## AuCu3-type In$_{3}$Th, temperature: 1000, phases: crystal
DFT (r2SCAN) results
volume of the crystal at 1000 K, by ab initio dynamics: 27.60 Å³ per atom